DFT results

mitrofanovite Pt₃Te₄ (R-3m, No. 166)
functional: r2SCAN
DOS within ~0.4 eV of EF: 0.327 states/eV per atom